Computed values

crystal, space group, method, calculated electronic band gap [eV]
BaCu2Al, R-3m, hybrid DFT (HSE06), 0.0